BF3 adsorbed on a free monolayer of MoS2, coverage 0.72 per nm², intact / r²SCAN+rVV10 / shortest nonbonded distance from adsorbate B to surface S: 2.91 Å / largest change in B-F bond length on adsorption: 0.004 Å